Simulation summary

formula & symmetry & method & b-axis hole mass m$_h$,b [m_e] \\
\hline
K$_2$MgNpSe$_4$ & P2/m & r2SCAN+rVV10 & 0.68 \\